First-principles data

ordered Ba<sub>2</sub>Zn<sub>0.5</sub>Cd<sub>0.5</sub>As<sub>2</sub> [Cm] by GGA-PBEsol => lowest ω<sub>opt</sub>(Γ) (< 0 if imaginary) 52.21 cm^-1